First-principles data

MnFe$_{4}$Pt$_{4}$Ni intermetallic [P4mm] | PBEsol+DMFT | largest lasting moment of a d shell in the paramagnet: 3.571 μB | largest instantaneous moment of a d shell: 3.728 μB
Rh$_{5}$Co intermetallic [P4/mmm], uniaxial strain ε = -1% along [001] | PBEsol+DMFT | largest lasting moment of a d shell in the paramagnet: 0.909 μB | largest instantaneous moment of a d shell: 1.724 μB | mass enhancement of the quasiparticles: 1.637
Cr3Sn [Pm-3n] | PBEsol+DMFT | largest lasting moment of a d shell in the paramagnet: 0.375 μB | largest instantaneous moment of a d shell: 2.094 μB | mass enhancement of the quasiparticles: 1.446
Cr2Mn4Al3 [P-3m1] | PBEsol+DMFT | largest lasting moment of a d shell in the paramagnet: 0.320 μB | largest instantaneous moment of a d shell: 1.969 μB | mass enhancement of the quasiparticles: 1.412
Fe$_{6}$CN$_{2}$ [P$\bar{3}$1m], at 15 GPa | PBEsol+DMFT | largest lasting moment of a d shell in the paramagnet: 0.755 μB | largest instantaneous moment of a d shell: 1.929 μB | mass enhancement of the quasiparticles: 2.072
MnFe$_{4}$Pt$_{3}$Pd$_{4}$ intermetallic [Pmmm], +4.5% [100]/[010] shear strain | PBEsol+DMFT (remark: not the ground state) | largest lasting moment of a d shell in the paramagnet: 3.873 μB | largest instantaneous moment of a d shell: 3.984 μB
Sc5Co4Ga [P4/mmm], +2.4% uniaxial strain along [100], other dimensions held | PBEsol+DMFT | largest lasting moment of a d shell in the paramagnet: 0.258 μB | largest instantaneous moment of a d shell: 1.437 μB | mass enhancement of the quasiparticles: 1.464
CrNi2Rh [P4/mmm] | PBEsol+DMFT | largest lasting moment of a d shell in the paramagnet: 2.340 μB | largest instantaneous moment of a d shell: 3.004 μB
zirconium nickel gallium nitride Zr$_{4}$NiGaN$_{2}$ [P$\bar{6}$m2], ε$_{biax}$ = +0.75% in the (0001) plane | PBEsol+DMFT | largest lasting moment of a d shell in the paramagnet: 0.065 μB | largest instantaneous moment of a d shell: 1.032 μB | mass enhancement of the quasiparticles: 1.044
manganese mercury fluoride MnHgF$_{2}$ [C2/m] | PBEsol+DMFT | largest lasting moment of a d shell in the paramagnet: 4.923 μB | largest instantaneous moment of a d shell: 4.931 μB
VMn$_{3}$Pd$_{12}$ intermetallic [P4/mmm] | PBEsol+DMFT | largest lasting moment of a d shell in the paramagnet: 4.144 μB | largest instantaneous moment of a d shell: 4.220 μB
barium titanium ruthenium oxide BaTiRuO$_{6}$ [P$\bar{3}$1c] | PBEsol+DMFT | largest lasting moment of a d shell in the paramagnet: 1.461 μB | largest instantaneous moment of a d shell: 2.110 μB
iron indium germanide Fe$_{6}$InGe [P4/mmm] | PBEsol+DMFT | largest lasting moment of a d shell in the paramagnet: 2.087 μB | largest instantaneous moment of a d shell: 2.474 μB
barium titanium ruthenium oxide Ba$_{2}$TiRuO$_{6}$ [P4/mmm], P4/mmm-ordered, unlike-pair fraction 33% | PBEsol+DMFT | largest lasting moment of a d shell in the paramagnet: 0.938 μB | largest instantaneous moment of a d shell: 1.757 μB | mass enhancement of the quasiparticles: 2.026
Ti$_{6}$ZnSn intermetallic [P4/mmm] | PBEsol+DMFT | largest lasting moment of a d shell in the paramagnet: 0.289 μB | largest instantaneous moment of a d shell: 1.712 μB | mass enhancement of the quasiparticles: 1.299
YVO3 [Pm-3m] | PBEsol+DMFT | largest lasting moment of a d shell in the paramagnet: 1.332 μB | largest instantaneous moment of a d shell: 1.959 μB | mass enhancement of the quasiparticles: 3.202